DFT results

BeZnGe$_{2}$As$_{4}$ in Pc, (010) face by r²SCAN -> surface energy 0.71 J/m²
HfB4O8 in C2/c, (001) surface by r²SCAN -> surface energy 0.78 J/m²
Y$_{2}$Po$_{3}$ in Fddd by r²SCAN -> density 7.11 g/cm³, energy above competing phases -85 meV/atom, cohesive energy 4.33 eV/atom
α-WB in I41/amd by GGA-PBEsol -> shear modulus 217 GPa, Young's modulus 542 GPa; vs experiment: WB (β, orthorhombic Bf CrB-type, Cmcm): Young's modulus = 608 GPa
ThAl$_{2}$Si$_{2}$ in P$\bar{3}$m1 by r²SCAN -> shear modulus 38 GPa, Young's modulus 100 GPa
I2Li4MgSiTe4 in C222, No. 21 by r2SCAN+rVV10 -> formation energy -0.92 eV per atom
Ca$_{2}$ThB$_{6}$C$_{6}$ in Pbam, (001) face by r²SCAN -> adsorption energy of whole CH4 in r2SCAN -0.25 eV
Cd$_{4}$Te$_{3}$S in I$\bar{4}$2m, (110) face by r²SCAN -> surface energy 0.30 J/m²
LiSm2FeO6 in P21/c by r2SCAN+U -> shear modulus 72 GPa, Young's modulus 180 GPa
Co$_{2}$GaGe in Pmn2$_{1}$, (011) face by RPBE -> adsorption energy of H by RPBE -0.43 eV
CuReCl4 in P63mc by r2SCAN+rVV10 -> magnetic moment 0.00 μB per atom
HfZrO$_{4}$ (HZO) in P$\bar{1}$, ($\bar{1}$11) face by r²SCAN -> adsorption energy of whole H2 in r2SCAN -0.14 eV
NaAg$_{3}$Ru$_{2}$(SO$_{4}$)$_{6}$ in C2/m by r²SCAN -> largest atomic moment 1.07 μB, magnetisation 0.00 T, lead of parallel spins over the best other order -15.4 meV per magnetic atom
CaCo$_{2}$Pt$_{2}$ in I4/mmm by r²SCAN -> magnetic moment 0.90 μB per atom
Eu3Ru2H10 in P-4m2 by r²SCAN (remark: the magnetic order is undecided) -> largest atomic moment 6.66 μB, magnetisation 1.23 T, size of the spin polarisation at Fermi level 92 %, lead of parallel spins over the best other order 7 meV per magnetic atom
TiZnGa$_{2}$ in P4/mmm by r²SCAN -> bulk modulus 117 GPa